compound	symmetry	case	functional	result
Sc₄N₃ (scandium nitride)	No. 166	(0001) slab	the study of adsorption in HSE06+D4 (starting from r2SCAN's structures)	adsorption energy of H by HSE06+D4 -1.80 eV; adsorption energy of CO by HSE06+D4 -3.32 eV; adsorption energy of H less that of CO by HSE06+D4 1.53 eV
chalcopyrite CdSnAs₂	No. 122	(110) slab, slab: large	the study of adsorption in HSE06+D4 (starting from r2SCAN+rVV10's structures)	adsorption energy of H by HSE06+D4 -0.03 eV
Nb4AlC2	P63/mmc	(0001) surface	the study of adsorption in HSE06+D4 (starting from r2SCAN's structures)	adsorption energy of H by HSE06+D4 -1.66 eV; adsorption energy of Cl by HSE06+D4 -3.11 eV; adsorption energy of H less that of Cl by HSE06+D4 1.46 eV
Zr3ZnO	Cmcm	(001) surface	the study of adsorption in HSE06+D4 (starting from r2SCAN's structures)	adsorption energy of H by HSE06+D4 -1.63 eV